Simulation summary

[HSE12s] AgSbAsF₁₂ (P1, #1): density of states within about 0.4 eV of the Fermi level = 0.178 states/eV per atom
[HSEsol] L10 MnPd (P4/mmm, #123), +3% uniaxial strain along [001]: density of states within about 0.4 eV of the Fermi level = 0.244 states/eV per atom, highest zone-centre vibration of the computed cell = 216.6 cm⁻¹, largest spin moment on one atom = 4.462 μB, energy relative to the unstrained cell = 4.607 meV/atom, uniaxial stress, positive in tension = 3.180 GPa; vs expt.: unstrained MnPd (CuAuI type, P4/mmm): ordered moment 4.4 μB (for Mn, 298 K, neutron diffraction)
[DFT (LDA)] Ti₈NbVCo₂ (I4/mmm, #139): density of states within about 0.4 eV of the Fermi level = 1.552 states/eV per atom
[hybrid DFT (HSE06)] InGa2AlP2N2 (Pmm2): density of states within about 0.4 eV of the Fermi level = 0.051 states/eV per atom
[rev-vdW-DF2] CoNiHg₂ (P4/mmm, #123): density of states within about 0.4 eV of the Fermi level = 1.171 states/eV per atom, spin polarisation near the Fermi level = -43.46 %, largest spin moment on one atom = 1.080 μB
[WC] Ti2TaAlC2 (P63mc): density of states within about 0.4 eV of the Fermi level = 0.334 states/eV per atom
[hybrid DFT (HSE06)] Ta₃Sn (Pm3̄n, #223): density of states within about 0.4 eV of the Fermi level = 0.793 states/eV per atom, highest zone-centre vibration of the computed cell = 212.3 cm⁻¹
[DFT-PBEsol] ordered Mg₀.₂₅Zn₁.₇₅Si (P4̄3m, #215) (remark: doubtful): density of states within about 0.4 eV of the Fermi level = 0.238 states/eV per atom
[hybrid DFT (HSE06)] Cu₃NiAl₈ (Pm3̄m, #221) (remark: doubtful): density of states within about 0.4 eV of the Fermi level = 0.232 states/eV per atom
[WC] ScAgGa (Imm2): density of states within about 0.4 eV of the Fermi level = 0.590 states/eV per atom
[DFT (r2SCAN)] Hf4SeS (Amm2): density of states within about 0.4 eV of the Fermi level = 0.423 states/eV per atom
[hybrid DFT (HSE06)] HfZrTi8Mn2 (P-1): density of states within about 0.4 eV of the Fermi level = 0.522 states/eV per atom, energy of mixing from ZrTi4Mn and HfTi4Mn in the C2/m structure = 0.069 meV/atom
[DFT (r2SCAN)] Au₄In₂SnBi₃Sb₂ (I4̄2m, #121): density of states within about 0.4 eV of the Fermi level = 0.411 states/eV per atom, highest zone-centre vibration of the computed cell = 137.9 cm⁻¹, energy of mixing from Au2InSn2Sb and Au2InBi2Sb in the P-4m2 structure = -4.054 meV/atom
[DFT (r2SCAN)] ordered Ba₀.₅Ca₀.₅In₀.₂₅Ga₀.₇₅Al (I4mm, #107): density of states within about 0.4 eV of the Fermi level = 0.309 states/eV per atom, shear modulus (Hill average) = 23.39 GPa, Young's modulus (Hill average) = 57.11 GPa, elastic constant C11 = 82.56 GPa, elastic constant C12 = 9.13 GPa, elastic constant C13 = 24.03 GPa
[DFT-PBEsol] YZn2AlGa (F222): density of states within about 0.4 eV of the Fermi level = 0.250 states/eV per atom, highest zone-centre vibration of the computed cell = 305.8 cm⁻¹, energy of mixing from YZn2Ga2 and YZn2Al2 in the I4/mmm structure = -3.468 meV/atom
[DFT (r2SCAN)] CaZn₂Si₂ (I4/mmm, #139): density of states within about 0.4 eV of the Fermi level = 0.185 states/eV per atom
[HISS] Nb5Si (Cmmm): density of states within about 0.4 eV of the Fermi level = 0.544 states/eV per atom
[DFT-PBEsol] Ti3WAl2 (P4/mmm): density of states within about 0.4 eV of the Fermi level = 0.729 states/eV per atom
[WC] MgMo₂O₄ (Fd3̄m, #227), at 12 GPa: density of states within about 0.4 eV of the Fermi level = 0.436 states/eV per atom
[BEEF-vdW] ordered Ba₀.₅Sr₀.₅LaPt₄ (Immm, #71): density of states within about 0.4 eV of the Fermi level = 0.611 states/eV per atom
[DFT-PBEsol] In4Sn3Pb (C222): density of states within about 0.4 eV of the Fermi level = 0.494 states/eV per atom, energy of mixing from InSn and InPb in the I41/amd structure = 1.872 meV/atom
[AM05] ordered Zn₀.₅Cd₀.₅Cu₂O₃ (Pmm2, #25): density of states within about 0.4 eV of the Fermi level = 0.325 states/eV per atom
[BEEF-vdW] LuVS₄ (C2/c, #15), on the lattice of LuNbS4: density of states within about 0.4 eV of the Fermi level = 0.269 states/eV per atom
[hybrid DFT (HSE06)] RuAsO4 (I41md): density of states within about 0.4 eV of the Fermi level = 0.206 states/eV per atom